[PBEsol on HSE06 geometries] hexagonal lanthanum oxide, vacancy-vacancy pair (v_O–v_O), charge +1, spin 1/2, on the O site with 6 La at a mean 2.73 Å and the O site with 4 La at a mean 2.39 Å, about Cs symmetry, nucleus: La with 6 O at 2.33 to 2.76 Å, 3.75 Å from the atom with the most spin (remark: hardly checked against measurements for such a metal; the orbital term is left out, and may be large; the isotropic part lacks core polarization): A_iso(¹³⁹La) = -49.8 MHz, anisotropic ¹³⁹La hyperfine coupling constant b (A∥ = a + 2b) = -4.48 MHz